Simulation summary

Si vacancy with added 4 H near the interface of nitrided SiO2 on 4H-SiC(11-20), 2.2 Å into the 4H-SiC from interface 1 | HISS (remark: one site in one model; a nearby site is lower; a lower state of another sort isn't counted; not checked against measurements) | binding energy (positive if bound) relative to 4 free H atoms (Fermi level at the CBM of 4H-SiC) 13.99 eV